DFT results

Q: What does DFT-r2SCAN give for a nearest-neighbor N_S–Ta_Mo pair in 2H-MoS2 (2H, expt. lattice constants, q = 0, Cs defect symmetry)?
A: The average N–Mo bond length over 2 bonds to the defect N is 1.995 Å and the total magnetic moment (spin contribution) is 0 Bohr magnetons.